Calculated properties

zinc blende InSb (#216), Ta_{In}, 1 in every 16 substituted by DFT (PBEsol) (remark: doubtful: the moment doesn't fit the electron count, so bands are partly filled on this k-mesh) → net spin moment of the cell 1.75 μB, largest spin moment on one atom 0.937 μB
AlGa5AsSb5 (#6), F_{i}^{×}, supercell size: 24 atoms by DFT-LDA (remark: doubtful: the moment doesn't fit the electron count, so bands are partly filled on this k-mesh) → net spin moment of the cell 0.628 μB, largest spin moment on one atom 0.338 μB
Zn2Cd3S3Te2 (#8), Ga_{Cd} (site 3 of 3), 1 in every 9 substituted by LAK (remark: doubtful: the moment doesn't fit the electron count, so bands are partly filled on this k-mesh) → net spin moment of the cell 0.778 μB, largest spin moment on one atom 0.231 μB
cubic SnBaO3 (#221), B_{Sn}, 1 in every 8 substituted by r2SCAN+rVV10 → net spin moment of the cell 1 μB, largest spin moment on one atom 0.224 μB
CuLi3Cl4 (#160), V_{Li}^{×} (site 3 of 3), supercell size: 32 atoms by DFT (PBEsol) → net spin moment of the cell 0.994 μB, largest spin moment on one atom 0.194 μB
AlNiScO4 (#74), Sc_{Ni}^{×}, supercell size: 28 atoms by DFT (PBEsol) (remark: not the ground state) → net spin moment of the cell 5 μB, largest spin moment on one atom 1.436 μB
coesite (SiO2) (#15), silicon-site vanadium (site 2 of 2), 1 in every 8 substituted by EV93 → net spin moment of the cell 0.997 μB, largest spin moment on one atom 0.922 μB
TiGeO4 (#13), Sb_{Ti}, 1 in every 4 substituted by DFT-LDA (remark: doubtful) → net spin moment of the cell 0.000 μB, largest spin moment on one atom 0.000 μB